DFT results

formula & system & functional & remark & result \\
\hline
amorphous SiO2 with 4.1 OH per nm² & band of the rock of CH3 bonded to Si (the 2nd highest in wavenumber of 3 such; one mode per cell) at the reacting site after the step O-H* + SiMe3Cl → O-SiMe2Cl* + CH4, 1.5 nm² cell & PBEsol & not checked against measurements; one small patch, and a learned potential made the glass; the product may have lower forms; rough, from few k-points & IR intensity per cell summed over both in-plane directions 27 km/mol \\
otherwise uncovered (001) face of silicon in its 2×1 reconstruction & band of the Ge-H stretch of GeH bonded to three Si (one mode per cell) at the reacting site before the step H* + H* → H2(g) (at neighbouring atoms of two dimers in one row (Si-H and Ge-H)), cell area 2.4 nm² & rev-vdW-DF2 & not checked against measurements & IIR per cell (E ⊥ surface) 22 km/mol \\
hydroxylated monoclinic HfO2(-111), with 2.3 terminal OH and 2.3 bridging OH per nm² & band of the bend of OH bonded to two Hf (the 3rd highest in wavenumber of 5 such; one mode per cell) at the reacting site after the step (O)2HfCl2* + H2O → (O)2HfCl(OH)* + HCl (earlier: HfCl4 binds at O-H and loses Cl as HCl, then the grafted group loses Cl as HCl to another O-H), 1.3 nm² cell & PBEsol & not checked against measurements; the product may have lower forms; rough, from few k-points & IR intensity per cell summed over both in-plane directions 71 km/mol \\
H-terminated Ge(110) (one H per surface Ge atom) & band of the bend of GeH bonded to three Ge (24 modes per cell), cell area 1.4 nm² & r2SCAN+rVV10 & not checked against measurements; this method's intensities are noisy on Si and Ge, and weak ones by twofold or more & IIR per cell (E ⊥ surface) 4.4 km/mol \\